DFT results

DFT (PBEsol) run on monoclinic ordered Zr0.5Ti0.5S2 (010) [#11], 3.7 Å film finished: ionization potential (IP) = 6.16 eV
DFT (PBE) run on orthorhombic CdBa2As2 (100) [#36], 6.8 Å film finished: ionization potential (IP) = 3.36 eV
DFT (r2SCAN) run on TlI [Cmcm], sheet, 1 layer finished: ionization potential (IP) = 5.41 eV; vs measured: TlI (Cmcm): ionisation energy = 5.6 eV (p-type)
WC run on thortveitite (Sc2Si2O7) [#12], (110) surface, 10.1 Å film finished: ionization potential (IP) = 7.13 eV
RPBE+D3 run on wurtzite GaP (11-20), 3.8 Å film finished: ionization potential (IP) = 5.59 eV; vs measured: GaP (F-43m): ionisation energy = 6.01 eV
DFT (r2SCAN) run on trigonal Ge2Al2S5 [#164], two-dimensional crystal, 1 layer finished: ionization potential (IP) = 5.49 eV
rVV10 run on 2H-WTe2 [#194], two-dimensional crystal, 2 layers finished: ionization potential (IP) = 4.79 eV
DFT (PBEsol) run on InScO3 [P3m1], (11-20) surface, 8.4 Å film finished: ionization potential (IP) = 5.93 eV
r2SCAN+D3(BJ) run on monoclinic MoSeS [#12], two-dimensional crystal, 1 layer finished: ionization potential (IP) = 5.79 eV
DFT (PBE) run on ZrGeO4 [I41/a], (001) surface, 5.3 Å film finished: ionization potential (IP) = 7.37 eV
DFT (r2SCAN) run on trigonal Ga2NAs (11-20) [#156], 7.1 Å film finished: ionization potential (IP) = 5.18 eV
HSEsol run on ordered GaS0.5Se0.5, two-dimensional crystal (remark: doubtful) finished: ionization potential (IP) = 6.73 eV